Calculated properties

The reaction O-H* + Zr(NMe2)4 → O-Zr(NMe2)3* + HNMe2 (with further changes of bonds; Zr(NMe2)4 = tetrakis(dimethylamido)zirconium) on O-terminated TiN(111) with 1 ML O on the sites of the next N layer and H on 1/3 of the O atoms (supercell area of 0.93 nm²) was studied in r2SCAN+rVV10 (remark: not checked against measurements; other bonds change too; the gaseous product is hardly bound there), where its ΔEr for forming the adsorbed products from the non-interacting reactants equals -3.29 eV. The reaction Hf(NMe2)4 → C8H23HfN4* + H* (by C-H scission; Hf(NMe2)4 = tetrakis(dimethylamido)hafnium) at a full inhibitor layer of aniline (bound by aniline → C6H6N* + ½ H2; 3.7 per nm²) on bare Cu(110) slab (cell footprint 1.08 nm², gas pressure set to 10 Pa) was studied in transition-state theory on r2SCAN+rVV10 (remark: not checked against measurements; assumes that the H is carried off; with estimated vibrations), where its log₁₀ of the net reaction rate per surface site (s⁻¹) at 150 °C, side reactions ignored equals -10.9, its log₁₀ of the net reaction rate per surface site (s⁻¹) at 250 °C, side reactions ignored equals -9.9 and its log₁₀ of the net reaction rate per surface site (s⁻¹) at 350 °C, side reactions ignored equals -9.1.